Simulation summary

potassium sodium titanium fluoride (KNaTiF6) (space group No. 149), neutral Cu at an interstitial site, calculated in a cell of 27 atoms; PBEsol+DMFT; long-time d-shell moment in the paramagnet (maximum over sites): 0.964 Bohr magnetons; largest instantaneous d-shell moment m_inst: 1.288 Bohr magnetons
CuSrSeF (space group No. 129); SevenNet-0 (machine-learned potential); ΔE_f: -2.03 eV per atom
bixbyite Y2O3, Pd substitutional on Y (site 1 of 2), site fraction 1/16; GGA-PBEsol; unit-cell edge length a: 10.50 Å; ⟨d_NN⟩ (dopant site, 6-fold coordination): 2.182 Å; change in average atomic volume: -1.201 %
AuInBi intermetallic (space group No. 186), (11-20) slab, 4.5 Å thick film; rMS-RPBEl (remark: doubtful: it includes the strain energy of another functional's geometry); E_surf: 0.47 J/m^2
Ti3Co2 intermetallic (space group No. 123), (110) slab, 8.3 Å thick film; MEAM (force field); E_surf: 2.60 J/m^2
Ag11CuSn3Sb (space group Pmm2), neutral Ag interstitial, 32-atom cell, from the pure elements; SevenNet-l3i5 (machine-learned potential); E_f: 1.07 eV
silver copper thallium chloride (AgCuTl2Cl6) (space group No. 139), (100) slab, 10.3 Å thick film; GGA-PBEsol; DOS near E_F (about ±0.2 eV): 0.210 states/eV per atom
Nb3HfC2N2 (space group No. 8), neutral vacant C site (next to 2 Hf and 4 Nb), calculated in a cell of 32 atoms; HSE; DOS near E_F (about ±0.4 eV): 0.319 states/eV per atom